When an isolated slab with 5 metal-atom layers built from bulk P21/c HfO$_{2}$ in the ($\bar{1}$01) orientation (clean surface) is calculated with HSE06 on r2SCAN+rVV10 geometries (remark: this method missed its lab check; the k-mesh can miss a band edge), the ionisation energy (from the bulk band edge, mean of both faces) is 7.83 eV.